Calculated properties

A chlorine-for-carbon substitution in 3C-silicon carbide (F-43m, no. 216) (3C polytype, charge +2, spin 1/2, about Td symmetry, nucleus: Si with 4 C at 1.87 to 1.90 Å, 3.13 Å from the atom with the most spin, mean of 12 alike) was studied in HSE06 (remark: the cell is far too small for this state; the isotropic part lacks core polarization), where its A_iso(²⁹Si) equals -1.19 MHz and its anisotropic part b of the silicon-29 hyperfine interaction (where A∥ = a + 2b) equals -0.73 MHz.
Within PBEsol on HSE06 geometries, a pair made of an interstitial hydrogen atom and substitutional zinc in diamond cubic silicon (charge 0, spin 1/2, about C1 symmetry, nucleus: Si with 4 Si at 2.35 to 2.36 Å, 3.76 Å from the atom with the most spin) (remark: probably depends on the cell's size; the isotropic part lacks core polarization) is found to have an A_iso(²⁹Si) of -5.90 MHz and an anisotropic part b of the silicon-29 hyperfine interaction (where A∥ = a + 2b) of -2.92 MHz.
Interstitial O in β-Si3N4 (P63/m) (charge +1, spin 1/2, about C1 symmetry, nucleus: Si with 4 N at 1.69 to 1.80 Å, 1.8 Å from the atom with the most spin, the lower in isotropic coupling's size of 2 such) was studied in HSE06 (remark: the isotropic part lacks core polarization), where its A_iso(²⁹Si) equals 15.5 MHz and its anisotropic part b of the silicon-29 hyperfine interaction (where A∥ = a + 2b) equals -0.75 MHz.
Within PBEsol on HSE06 geometries, a pair made of an interstitial hydrogen atom and an arsenic-for-silicon substitution in alpha-quartz silica (charge +1, spin 1/2, about C1 symmetry, nucleus: Si with 4 O at 1.60 to 1.65 Å, 3.19 Å from the atom with the most spin) (remark: this charge is never the stable one; the isotropic part lacks core polarization) is found to have an A_iso(²⁹Si) of -17.5 MHz and an anisotropic part b of the silicon-29 hyperfine interaction (where A∥ = a + 2b) of -1.53 MHz.